Q: What does r2SCAN give for the (110) surface of TiTa2N (P4/nmm)?
A: The work function is 4.17 eV.